Simulation summary

compound; space group; functional; W phonon band center [cm^-1]; Mo phonon band center [cm^-1]
orthorhombic MoW3; Immm, orthorhombic; r2SCAN meta-GGA; 158; 219